ωB97M-V/C-PCM//B3LYP-D4 predicts that Ti–N bond scission by H3PO4(aq) in the Ti(OH)3-NHTi(OH)3 cluster model of an oxidized Ti nitride surface (pathway with the entering group first bound to the metal, at 1 M etchant with 3 more explicit waters) (remark: this method missed its lab check; rough, as its top isn't a saddle; the metal has fewer neighbors than in many solids, so may react far more easily than its film; the metal may hold too few waters; ωB97M-V's barriers on metals are below measured ones; forms with a further bridge, which can be much lower, were left out) has a ΔG‡ at 25 °C (maximum rise in G from the reactants or any prior minimum) of 56.7 kJ mol⁻¹ and a common logarithm of the transition-state theory (TST) rate per bond per second in 1 molar etchant at 25 °C of 2.9. r2SCAN-D4/SMD//B3LYP-D4 gives the W–N hydrolysis step in wet etching of surface-oxidized tungsten nitride by pure water (WO2(OH)-NHWO2OH cluster) (hydrolytic cleavage in neat water with 3 additional explicit waters) (remark: this method missed its lab check; the metal has fewer neighbors than in many solids, so may react far more easily than its film; the metal may hold too few waters; ωB97M-V's barriers on metals are below measured ones; forms with a further bridge, which can be much lower, were left out) a ΔG‡ at 25 °C (maximum rise in G from the reactants or any prior minimum) of 23.2 kJ mol⁻¹ and a log10 of the Eyring rate constant per bond (s⁻¹) in pure water at 25 °C of 8.7. ωB97M-V/SMD//B3LYP-D4 gives In-O bond breaking by H3PO4(aq) in In2O3 modeled as an In(OH)2(H2O)-OIn(OH)2(H2O) cluster (with 3 more explicit water molecules and 1 mol dm⁻³ etchant, entering group attaches to the metal first, not the most favourable route found) (remark: this method missed its lab check; the metal has fewer neighbors than in many solids, so may react far more easily than its film; the metal may hold too few waters; ωB97M-V's barriers on metals are below measured ones; forms with a further bridge, which can be much lower, were left out) a ΔG‡ at 25 °C (maximum rise in G from the reactants or any prior minimum) of 47.5 kJ mol⁻¹. ωB97M-V/C-PCM//B3LYP-D4 predicts that Ge-O bond breaking by HF(aq) in GeO modeled as a Ge(OH)-OGeOH cluster (second alternative to the lowest reaction path found, via an associative mechanism, 3 extra explicit waters, c(etchant) = 1 mol/L) (remark: this method missed its lab check; rough, as a constrained structure stands in for a saddle) has a ΔG‡ at 25 °C (maximum rise in G from the reactants or any prior minimum) of 31.5 kJ mol⁻¹. ωB97M-V/C-PCM//B3LYP-D4 gives cleavage of Si–P in Si(OH)3–PH2 by HF2⁻ (aq.), phosphorus-doped Si cluster model (associative attack at 1 molar etchant, with 3 more water molecules included explicitly) (remark: this method missed its lab check) a ΔG‡ at 25 °C (maximum rise in G from the reactants or any prior minimum) of 44.9 kJ mol⁻¹ and a common logarithm of the transition-state theory (TST) rate per bond per second in 1 molar etchant at 25 °C of 4.9. r2SCAN-D4/SMD//B3LYP-D4 gives the aqueous Si(SiH3)3–Cl + H2O reaction (Si–Cl cleavage, cluster model of Si following a halogen etch) (microsolvated by 4 additional waters, in pure water, associative channel) (remark: this method missed its lab check) a ΔG‡ at 25 °C (maximum rise in G from the reactants or any prior minimum) of 31.9 kJ mol⁻¹ and a log10 of the Eyring rate constant per bond (s⁻¹) in pure water at 25 °C of 7.2. PBE0-D3(BJ)/SMD//B3LYP-D4 predicts that Si–O bond scission by water in the low-k SiOCH cluster model Si(CH3)(OH)2–OSiH3 under aqueous conditions (microsolvated by 4 additional waters, in pure water, associative channel) (remark: this method missed its lab check) has a ΔG‡ at 25 °C (maximum rise in G from the reactants or any prior minimum) of 99.0 kJ mol⁻¹ and a log10 of the Eyring rate constant per bond (s⁻¹) in pure water at 25 °C of -4.5. r2SCAN-D4/SMD//B3LYP-D4 predicts that the aqueous reaction of HCl with Si(NH2)3–N(SiH3)2 (a molecular model of silicon nitride) to cleave the Si–N linkage (direct mechanism with no adduct intermediate, 3 additional explicit waters, preformed etchant complex at 1 mol/L) (remark: this method missed its lab check; another of the molecules may react from a side branch more easily; ωB97M-V's Si-N barriers are far below those from measured etch rates) has a ΔG‡ at 25 °C (maximum rise in G from the reactants or any prior minimum) of 89.2 kJ mol⁻¹ and a decadic logarithm of the Eyring–Polanyi rate per bond in s⁻¹ at 25 °C with the pre-formed etchant complex at 1 mol dm⁻³ of -2.8. ωB97M-V/C-PCM//B3LYP-D4 gives the aqueous cleavage of the Si-C bond of Si(OH)3-CF3 (a cluster model of a low-k film, as made or after a plasma) by HF (associative attack at 1 molar etchant, with 3 more water molecules included explicitly) (remark: this method missed its lab check) a ΔG‡ at 25 °C (maximum rise in G from the reactants or any prior minimum) of 85.9 kJ mol⁻¹ and a common logarithm of the transition-state theory (TST) rate per bond per second in 1 molar etchant at 25 °C of -2.3. PBE0-D3(BJ)/SMD//B3LYP-D4 predicts that the Si(CH3)2-O Si-O bond of the ring Si(CH3)2O(SiH2O)3 (a low-k organosilicate cluster model) cleaved by HF in water (associative attack at 1 molar etchant, with 3 more water molecules included explicitly) (remark: this method missed its lab check) has a ΔG‡ at 25 °C (maximum rise in G from the reactants or any prior minimum) of 99.0 kJ mol⁻¹ and a common logarithm of the transition-state theory (TST) rate per bond per second in 1 molar etchant at 25 °C of -4.5. ωB97M-V/C-PCM//B3LYP-D4 predicts that the aqueous oxidation of the Si-B bond of SiH2(OH)-BH3⁻ (a cluster model of boron-doped silicon) by H2O2 with F⁻ (concerted oxidation pathway, 3 extra explicit waters, 1 mol L⁻¹ pre-associated etchant) (remark: this method missed its lab check; continuum solvation is poor at so high a charge) has a ΔG‡ at 25 °C (maximum rise in G from the reactants or any prior minimum) of 137.6 kJ mol⁻¹ and a decadic logarithm of the Eyring–Polanyi rate per bond in s⁻¹ at 25 °C with the pre-formed etchant complex at 1 mol dm⁻³ of -11.3. ωB97M-V/SMD//B3LYP-D4 predicts that the aqueous oxidation of the Ge-Si bond of GeH2-Si on an edge of a ten-atom cage cut from silicon and capped with H, as on a (100) face, with Si elsewhere (a cluster model of SiGe) by peracetic acid (microsolvated by 3 additional H2O, c(etchant) = 1 mol/L, oxidation in multiple steps) (remark: this method missed its lab check; ωB97M-V's barriers for Ge and SiGe are far above those from measured etch rates) has a ΔG‡ at 25 °C (maximum rise in G from the reactants or any prior minimum) of 111.3 kJ mol⁻¹, a common logarithm of the transition-state theory (TST) rate per bond per second in 1 molar etchant at 25 °C of -6.7 and a log_10 of the per-bond second-order Eyring rate constant (M⁻¹ s⁻¹) at 25 °C in the dilute limit of -6.7. ωB97M-V/SMD//B3LYP-D4 gives the aqueous cleavage of the Si-N bond of Si(NH2)2(OH)-N(SiH3)2 (a cluster model of silicon nitride) by HF with H3PO4 (3 further explicit waters, etchant at 1 mol/L, its parts already together, associative path) (remark: this method missed its lab check; probably overstates the barrier, as another protonated group would leave first; ωB97M-V's Si-N barriers are far below those from measured etch rates) a ΔG‡ at 25 °C (maximum rise in G from the reactants or any prior minimum) of 45.4 kJ mol⁻¹ and a decadic logarithm of the Eyring–Polanyi rate per bond in s⁻¹ at 25 °C with the pre-formed etchant complex at 1 mol dm⁻³ of 4.8. DLPNO-CCSD(T)/CBS//B3LYP-D4 plus ωB97M-V/SMD solvation predicts that the rupture of the Si–N linkage upon HF2⁻ attack on SiF3–N(SiH3)2 (a molecular model of silicon nitride) in aqueous media (associative attack at 1 molar etchant, with 2 more water molecules included explicitly) (remark: this method missed its lab check; ωB97M-V's Si-N barriers are far below those from measured etch rates) has a ΔG‡ at 25 °C (maximum rise in G from the reactants or any prior minimum) of 51.3 kJ mol⁻¹ and a common logarithm of the transition-state theory (TST) rate per bond per second in 1 molar etchant at 25 °C of 3.8. LC-ωPBE-D3(BJ)/SMD//B3LYP-D4 gives the aqueous cleavage of the Si-H bond of SiH2(CH3)-H (a cluster model of hydrogen-rich SiC or SiCO) by F⁻ (with 3 extra explicit water molecules and 1 M etchant, via an associative route other than the lowest route identified) (remark: this method missed its lab check; rough, as a constrained structure stands in for a saddle) a ΔG‡ at 25 °C (maximum rise in G from the reactants or any prior minimum) of 121.5 kJ mol⁻¹. ωB97M-V/C-PCM//B3LYP-D4 gives Ge-O bond breaking by H3PO4(aq) in GeO2 modeled as a Ge(OH)3-OGe(OH)3 cluster (A-type (associative) path, +1 explicit H2O, 1 M etchant) (remark: this method missed its lab check) a ΔG‡ at 25 °C (maximum rise in G from the reactants or any prior minimum) of 34.3 kJ mol⁻¹ and a common logarithm of the transition-state theory (TST) rate per bond per second in 1 molar etchant at 25 °C of 6.8. ωB97M-V/SMD//B3LYP-D4 predicts that W-O bond breaking by HCl(aq) in WO3 modeled as a WO2(OH)-OWO2OH cluster (with 3 extra explicit solvent waters and 1 molar etchant (already assembled), an alternative to the lowest-lying pathway found, new ligand first attaches to the metal center) (remark: this method missed its lab check; the metal has fewer neighbors than in many solids, so may react far more easily than its film; the metal may hold too few waters; ωB97M-V's barriers on metals are below measured ones; forms with a further bridge, which can be much lower, were left out) has a ΔG‡ at 25 °C (maximum rise in G from the reactants or any prior minimum) of 56.2 kJ mol⁻¹. LC-ωPBE-D3(BJ)/SMD//B3LYP-D4 gives rupture of the Al-N linkage in the Al(OH)2(H2O)-NHAl(OH)2(H2O) cluster (a model of AlN) by H2O2 with its O-O bond intact, in water (pathway with the entering group first bound to the metal, at 1 M etchant with 3 more explicit waters) (remark: this method missed its lab check; the metal has fewer neighbors than in many solids, so may react far more easily than its film; the metal may hold too few waters; ωB97M-V's barriers on metals are below measured ones; forms with a further bridge, which can be much lower, were left out) a ΔG‡ at 25 °C (maximum rise in G from the reactants or any prior minimum) of 73.9 kJ mol⁻¹ and a common logarithm of the transition-state theory (TST) rate per bond per second in 1 molar etchant at 25 °C of -0.2. PBE0-D3(BJ)/SMD//B3LYP-D4 predicts that the aqueous cleavage of the Si-N bond of SiF2-NH in the ring SiF2NH(SiH2NH)3 (a cluster model of silicon nitride) by water (helped by H3PO4) (3 further explicit waters, etchant at 1 mol/L, an alternative to the lowest path found, associative path) (remark: this method missed its lab check; ωB97M-V's Si-N barriers are far below those from measured etch rates) has a ΔG‡ at 25 °C (maximum rise in G from the reactants or any prior minimum) of 42.0 kJ mol⁻¹. LC-ωPBE-D3(BJ)/SMD//B3LYP-D4 predicts that the aqueous cleavage of the Si-Si bond of SiF3-SiH(SiH3)2 (a cluster model of silicon) by OH⁻ (3 further explicit waters, etchant at 1 mol/L, an alternative to the lowest path found, associative path) (remark: this method missed its lab check; rough, as a constrained structure stands in for a saddle) has a ΔG‡ at 25 °C (maximum rise in G from the reactants or any prior minimum) of 70.9 kJ mol⁻¹. ωB97M-V/C-PCM//B3LYP-D4 gives the aqueous cleavage of the In-O bond of InF2(H2O)-OIn(OH)2(H2O) (a cluster model of In2O3) by HF2⁻ (3 further explicit waters, etchant at 1 mol/L, an alternative to the lowest path found, a path on which the metal first binds the new group) (remark: this method missed its lab check; the metal has fewer neighbors than in many solids, so may react far more easily than its film; the metal may hold too few waters; ωB97M-V's barriers on metals are below measured ones; forms with a further bridge, which can be much lower, were left out) a ΔG‡ at 25 °C (maximum rise in G from the reactants or any prior minimum) of 54.2 kJ mol⁻¹. ωB97M-V/SMD//B3LYP-D4 gives the aqueous oxidation of the Si-B bond of SiH2(OH)-BH3⁻ (a cluster model of boron-doped silicon) by H2O2 with NH3 (3 additional explicit waters, 1 M preassociated etchant, alternative (not the lowest) path, multistep oxidation) (remark: this method missed its lab check) a ΔG‡ at 25 °C (maximum rise in G from the reactants or any prior minimum) of 111.6 kJ mol⁻¹. PBE0-D3(BJ)/SMD//B3LYP-D4 predicts that cleavage of the Hf-N linkage between Hf(NH2)3 and NHHf(NH2)3 by H3PO4 in aqueous solution (cluster model of a nitrogen-rich Hf nitride) (pathway with the entering group first bound to the metal, at 1 M etchant with 3 more explicit waters) (remark: this method missed its lab check; the metal has fewer neighbors than in many solids, so may react far more easily than its film; the metal may hold too few waters; ωB97M-V's barriers on metals are below measured ones; forms with a further bridge, which can be much lower, were left out) has a Δ‡G at 25 °C (greatest increase from the reactants or any preceding local minimum, counting those off the path) of 71.0 kJ mol⁻¹ and a common logarithm of the transition-state theory (TST) rate per bond per second in 1 molar etchant at 25 °C of 0.4. r2SCAN-D4/SMD//B3LYP-D4 predicts that hydrolytic cleavage of the hafnium–oxygen bond of the HfO2 model compound Hf(OH)F2-OHf(OH)3 by H2O in an aqueous medium (hydrolytic cleavage in neat water with 3 additional explicit waters) (remark: this method missed its lab check; the metal has fewer neighbors than in many solids, so may react far more easily than its film; the metal may hold too few waters; ωB97M-V's barriers on metals are below measured ones; forms with a further bridge, which can be much lower, were left out) has a ΔG‡ at 25 °C (maximum rise in G from the reactants or any prior minimum) of 55.6 kJ mol⁻¹ and a log10 of the Eyring rate constant per bond (s⁻¹) in pure water at 25 °C of 3.0. ωB97M-V/C-PCM//B3LYP-D4 predicts that Si-O bond breaking by HF(aq) in SiO2 modeled as a Si(OH)3-OSi(OH)3 cluster (with 4 extra explicit water molecules and 1 M etchant, via an associative route other than the lowest route identified) (remark: this method missed its lab check) has a ΔG‡ at 25 °C (maximum rise in G from the reactants or any prior minimum) of 73.4 kJ mol⁻¹. ωB97M-V/C-PCM//B3LYP-D4 gives the Si–H bond of SiH(GeH3)2–H, a SiGe cluster model, cleaved by water with NH3 assisting, in water (with 3 extra explicit water molecules and 1 M etchant, via an associative route other than the lowest route identified) (remark: this method missed its lab check) a ΔG‡ at 25 °C (maximum rise in G from the reactants or any prior minimum) of 108.1 kJ mol⁻¹. r2SCAN-D4/SMD//B3LYP-D4 predicts that the Ge-O bond cleavage of Ge(OH)3-OH by aqueous OH⁻ (associative attack at 1 molar etchant, with 3 more water molecules included explicitly) (remark: this method missed its lab check) has a ΔG‡ at 25 °C (maximum rise in G from the reactants or any prior minimum) of 38.2 kJ mol⁻¹ and a common logarithm of the transition-state theory (TST) rate per bond per second in 1 molar etchant at 25 °C of 6.1. r2SCAN-D4/SMD//B3LYP-D4 predicts that the gallium silicate model compound SiF3-OGa(OH)2(H2O) undergoing neutral Si–O hydrolysis in aqueous medium (microsolvated by 3 additional waters, in pure water, associative channel) (remark: this method missed its lab check; the metal has fewer neighbors than in many solids, so may react far more easily than its film; the metal may hold too few waters; forms with a further bridge, which can be much lower, were left out) has a ΔG‡ at 25 °C (maximum rise in G from the reactants or any prior minimum) of 37.9 kJ mol⁻¹ and a log10 of the Eyring rate constant per bond (s⁻¹) in pure water at 25 °C of 6.2. PBE0-D3(BJ)/SMD//B3LYP-D4 predicts that the aqueous cleavage of the Si-O bond of SiF-O at a bridgehead of the cage Si(OSiH2O)3SiH (a cluster model of SiO2) by HF with H3O⁺ (extra explicit H2O: 3, etchant: 1 mol/L, preassociated, mechanism: associative) (remark: this method missed its lab check) has a ΔG‡ at 25 °C (maximum rise in G from the reactants or any prior minimum) of 73.2 kJ mol⁻¹ and a decadic logarithm of the Eyring–Polanyi rate per bond in s⁻¹ at 25 °C with the pre-formed etchant complex at 1 mol dm⁻³ of 0.0. LC-ωPBE-D3(BJ)/SMD//B3LYP-D4 gives the oxidation of the Ga–As bond in the GaAs cluster model Ga(OH)2(H2O)-AsH2 by HO2⁻ in water (microsolvated by 3 additional H2O, etchant at 1 M, multistep oxidative route, not the lowest identified) (remark: this method missed its lab check; the metal has fewer neighbors than in many solids, so may react far more easily than its film; the metal may hold too few waters; ωB97M-V's barriers on metals are below measured ones) a ΔG‡ at 25 °C (maximum rise in G from the reactants or any prior minimum) of 133.6 kJ mol⁻¹. ωB97M-V/C-PCM//B3LYP-D4 gives the Si–H bond of SiH2(CH3)–H, a cluster model of hydrogen-rich SiC or SiCO, cleaved by HF2⁻ in water (associative attack at 1 molar etchant, with 3 more water molecules included explicitly) (remark: this method missed its lab check) a ΔG‡ at 25 °C (maximum rise in G from the reactants or any prior minimum) of 79.2 kJ mol⁻¹ and a common logarithm of the transition-state theory (TST) rate per bond per second in 1 molar etchant at 25 °C of -1.1. LC-ωPBE-D3(BJ)/SMD//B3LYP-D4 gives the aqueous cleavage of the Ge-Si bond of Ge(SiH3)(OH)F-SiH3 (a cluster model of SiGe) by water (3 further explicit waters, in pure water, associative path) (remark: this method missed its lab check; ωB97M-V's barriers for Ge and SiGe are far above those from measured etch rates) a ΔG‡ at 25 °C (maximum rise in G from the reactants or any prior minimum) of 168.2 kJ mol⁻¹ and a log10 of the Eyring rate constant per bond (s⁻¹) in pure water at 25 °C of -16.7.